formula & symmetry & functional & result \\
\hline
YMg2Pd9 & P4/mmm & r²SCAN & unscreened free-electron (Drude) plasma energy 4.47 eV; minimum unscreened plasma energy over polarizations 4.16 eV; solar absorptance αs (opaque) 40 %; light transmittance τv of a 10 nm layer 22 %; hyperbolic spectral bandwidth Δ(ħω) 0.00 eV; mean imaginary part of the interband dielectric function from 800 to 2500 nm 27 \\
La2Mg2Ru & #139 & r²SCAN & unscreened free-electron (Drude) plasma energy 4.37 eV; minimum unscreened plasma energy over polarizations 3.13 eV; first (lowest) plasmon energy 10.92 eV; quasi-static Q_LSPR (−ε1/ε2) at 633 nm 0.30; solar absorptance αs (opaque) 36 %; light transmittance τv of a 10 nm layer 22 % \\
Au4Zn2AlSn & #166 & r²SCAN & unscreened free-electron (Drude) plasma energy 8.19 eV; minimum unscreened plasma energy over polarizations 7.93 eV; first (lowest) plasmon energy 11.19 eV; quasi-static Q_LSPR (−ε1/ε2) at 633 nm 1.6; solar absorptance αs (opaque) 16 %; light transmittance τv of a 10 nm layer 23 % \\
Y8Au3Te4Se & R-3m & r²SCAN+rVV10 & unscreened free-electron (Drude) plasma energy 2.19 eV; minimum unscreened plasma energy over polarizations 2.01 eV; first (lowest) plasmon energy 14.49 eV; solar absorptance αs (opaque) 56 %; light transmittance τv of a 10 nm layer 53 %; hyperbolic spectral bandwidth Δ(ħω) 0.00 eV \\
AcPt2Pb & #51 & r²SCAN & unscreened free-electron (Drude) plasma energy 3.99 eV; minimum unscreened plasma energy over polarizations 2.60 eV; first (lowest) plasmon energy 12.25 eV; quasi-static Q_LSPR (−ε1/ε2) at 633 nm 0.16; solar absorptance αs (opaque) 43 %; light transmittance τv of a 10 nm layer 27 % \\
AgSnSeS & #99 & r²SCAN+rVV10 & unscreened free-electron (Drude) plasma energy 4.96 eV; minimum unscreened plasma energy over polarizations 1.04 eV; first (lowest) plasmon energy 1.97 eV; onset of interband transitions 0.49 eV; optical transparency window width ΔE above the plasmon 0.00 eV; solar absorptance αs (opaque) 53 % \\
MnB & I41/amd & r²SCAN & unscreened free-electron (Drude) plasma energy 3.42 eV; minimum unscreened plasma energy over polarizations 2.91 eV; first (lowest) plasmon energy 10.71 eV; solar absorptance αs (opaque) 44 %; light transmittance τv of a 10 nm layer 21 %; hyperbolic spectral bandwidth Δ(ħω) 0.00 eV \\
Ca3Cu2Zn9 & #71 & r²SCAN & unscreened free-electron (Drude) plasma energy 4.90 eV; minimum unscreened plasma energy over polarizations 4.44 eV; first (lowest) plasmon energy 11.73 eV; quasi-static Q_LSPR (−ε1/ε2) at 633 nm 1.1; solar absorptance αs (opaque) 26 %; light transmittance τv of a 10 nm layer 30 % \\